Formula; Case; Functional; Remark; Result
Pca2₁ ZrO2 with 12.5% Sc on cation sites, compensated by vacancies on 3.12% of O sites; (001) thin film under 0% epitaxial strain, equal biaxial, one Zr28Sc4O62 SQS supercell, single-domain, Cartesian 1 along the longest lattice vector of the polar cell, 3 along +P with fluorite as the zero of polarization; r²SCAN+rVV10; functionals disagree widely; "electronic (clamped-ion) part of the piezoelectric coefficient e33 0.52 C/m²; relaxed-ion minus clamped-ion piezoelectric constant e33 -0.86 C/m²"
polar orthorhombic HfO2 (space group Pca2_1) with 6.25% of the cations replaced by Sc and 3.12% of the anions replaced by H; zero external stress, one Hf30Sc2O62H2 SQS supercell, one domain, index 1 for the long axis and 3 for the polar axis, pointing along P relative to fluorite; r²SCAN+rVV10; -; "electronic (clamped-ion) part of the piezoelectric coefficient e33 0.60 C/m²; relaxed-ion minus clamped-ion piezoelectric constant e33 -1.85 C/m²; clamped-ion elastic constant C33 445 GPa"
polar orthorhombic (Pca21) Hf0.75Zr0.25O2 with Ti on 3.12% of the cation sites; stress-free, one quasi-random Hf23Zr8TiO64 cell, single domain, axis 1 the long one and 3 along the polarization as counted from fluorite; r²SCAN+rVV10; -; "electronic (clamped-ion) part of the piezoelectric coefficient e33 0.64 C/m²; relaxed-ion minus clamped-ion piezoelectric constant e33 -2.19 C/m²; clamped-ion elastic constant C33 447 GPa"
Sr,W-codoped polar orthorhombic Hf0.5Zr0.5O2 (Pca2₁) with 3.12% Sr and 3.12% W on the cation sites; zero external stress, one Hf15Zr15SrWO64 SQS supercell, one domain, index 1 for the long axis and 3 for the polar axis, pointing along P relative to fluorite; r²SCAN+rVV10; -; "electronic (clamped-ion) part of the piezoelectric coefficient e33 0.63 C/m²; relaxed-ion minus clamped-ion piezoelectric constant e33 -2.32 C/m²; clamped-ion elastic constant C33 434 GPa"
polar orthorhombic Hf0.75Zr0.25O2 (space group 29) with a cation-site Ge fraction of 6.25%; zero external stress, one Hf23Zr7Ge2O64 SQS supercell, one domain, index 1 for the long axis and 3 for the polar axis, pointing along P relative to fluorite; r²SCAN+rVV10; -; "electronic (clamped-ion) part of the piezoelectric coefficient e33 0.57 C/m²; relaxed-ion minus clamped-ion piezoelectric constant e33 -2.34 C/m²; clamped-ion elastic constant C33 454 GPa"
wurtzite ZnO co-doped with Na (25% of cation sites) and Al (25% of cation sites); stress-free, Zn24Na12Al12O48 SQS supercell, one configuration, monodomain; r²SCAN+rVV10; -; "electronic (clamped-ion) part of the piezoelectric coefficient e33 -0.37 C/m²; relaxed-ion minus clamped-ion piezoelectric constant e33 1.69 C/m²; clamped-ion elastic constant C33 288 GPa"